{"formula": "Fe4Ir2GaSi", "sg": "P-4m2", "xc": "PBEsol", "current-weighted MFP at room temperature [nm]": 17, "spin polarisation of the current towards the majority spin [%]": 81}
{"formula": "Ruddlesden-Popper Sr3Fe2O7", "xc": "PBEsol", "current-weighted MFP at room temperature [nm]": 5.7, "absolute value of the transport spin polarization [%]": 0.0}
{"formula": "Mn2Au5", "sg": "#12", "xc": "PBEsol", "current-weighted MFP at room temperature [nm]": 17, "absolute value of the transport spin polarization [%]": 0.0}
{"formula": "CrRh2Se4", "sg": "#12", "xc": "PBEsol", "current-weighted MFP at room temperature [nm]": 1.9, "absolute value of the transport spin polarization [%]": 0.0}
{"formula": "UPdAs2", "sg": "#129", "xc": "PBEsol", "current-weighted MFP at room temperature [nm]": 6.9, "spin polarisation of the current towards the majority spin [%]": -51}
{"formula": "Mn3Pt5", "sg": "#65", "xc": "PBEsol", "current-weighted MFP at room temperature [nm]": 17, "spin polarisation of the current towards the majority spin [%]": 49}
{"formula": "WCo3", "sg": "P-6m2", "xc": "PBEsol", "current-weighted MFP at room temperature [nm]": 3.6, "absolute value of the transport spin polarization [%]": 0.0}
{"formula": "Co2FeGa", "sg": "#123", "xc": "PBEsol", "current-weighted MFP at room temperature [nm]": 14, "spin polarisation of the current towards the majority spin [%]": 70}
{"formula": "Mn3FeCo4", "sg": "#123", "xc": "PBEsol", "current-weighted MFP at room temperature [nm]": 19, "spin polarisation of the current towards the majority spin [%]": 17}
{"formula": "YFe4Al8", "sg": "#139", "xc": "PBEsol", "current-weighted MFP at room temperature [nm]": 11, "spin polarisation of the current towards the majority spin [%]": 44}
{"formula": "MnPd4PtP", "sg": "#123", "xc": "PBEsol", "current-weighted MFP at room temperature [nm]": 24, "spin polarisation of the current towards the majority spin [%]": 15}
{"formula": "Co3Ni", "sg": "Pm-3m", "xc": "PBEsol", "current-weighted MFP at room temperature [nm]": 67, "spin polarisation of the current towards the majority spin [%]": 92}
{"formula": "EuRhSi3", "sg": "#107", "xc": "PBEsol", "current-weighted MFP at room temperature [nm]": 8.9, "absolute value of the transport spin polarization [%]": 0.0}
{"formula": "TmFe4B", "sg": "#191", "xc": "PBEsol", "current-weighted MFP at room temperature [nm]": 6.0, "spin polarisation of the current towards the majority spin [%]": 70}
{"formula": "Fe5Si", "sg": "P-3m1", "xc": "PBEsol", "current-weighted MFP at room temperature [nm]": 11, "spin polarisation of the current towards the majority spin [%]": 53}
{"formula": "α″-Fe8N", "xc": "PBEsol", "current-weighted MFP at room temperature [nm]": 5.2, "spin polarisation of the current towards the majority spin [%]": 48}